First-principles data

| formula | system | theory | remark | Fermi contact term of the ¹¹⁹Sn hyperfine interaction [MHz] | ¹¹⁹Sn dipolar hyperfine coupling T (A∥ = a_iso + 2T) [MHz] |
|---|---|---|---|---|---|
| tetragonal rutile SnO2 | N at the O position next to Zn at the Sn position, charge +2, spin 1/2, about C1 symmetry, nucleus: Sn with 6 O at 2.03 to 2.30 Å, 3.34 Å from the atom with the most spin | HSE06 | the isotropic part lacks core polarization | -44.9 | -2.71 |